Simulation summary

Task: estimate the HSE06 hybrid DFT result for the (001) facet of Tl₂CdGeSe₄ in I4̄2m, #121 (t_film = 16.7 Å).
Answer: electron affinity 5.39 eV

Q: What does HSE12s give for a substitutional cobalt impurity at the manganese site (Co_{Mn}) in a sheet of Ca₂MnI₆ (1 of 4 replaced)?
A: The electron affinity is 3.26 eV.

Q: What does DFT-LDA give for the (112̄0) facet of CaHgBr₂ in R3̄m, #166 (t_film = 10.4 Å)?
A: The electron affinity is 2.99 eV.

Q: What does HSE06 hybrid DFT give for the (100) facet of Fr₅Br₄I in Immm, #71 (t_film = 10.5 Å)?
A: The electron affinity is 1.55 eV.

Task: estimate the DFT (PBEsol) result for the (110) facet of KBaHgSb in F4̄3m, #216 (t_film = 11.6 Å).
Answer: electron affinity 2.11 eV

Q: What does HISS give for the (100) facet of MgCu₂GeSe₄ in I4̄2m, #121 (t_film = 8.6 Å)?
A: The electron affinity is 4.44 eV.

Task: estimate the HSE06 hybrid DFT result for a sheet of TiSnPtS6 in Cm (2 layers) (remark: doubtful).
Answer: electron affinity 4.98 eV

Task: estimate the HSE06 hybrid DFT result for the (010) surface of FeNb2O6 in C2/m (7.5 Å film).
Answer: electron affinity 2.74 eV